First-principles data

At the ωB97M-V//ωB97X-D3(BJ) level, H-atom loss on electron ionization of gaseous MoH2Cl2 (products: MoHCl2⁺ + H + 2 e⁻) (remark: not checked against measurements) shows a thermochemical threshold at 0 K of 11.31 eV. According to B2GP-PLYP-D3(BJ)//ωB97X-D3(BJ), the gas-phase dissociative ionization e⁻ + OsMe → Os + CH3⁺ + 2 e⁻ (remark: not checked against measurements) has a thermochemical threshold at 0 K of 12.26 eV.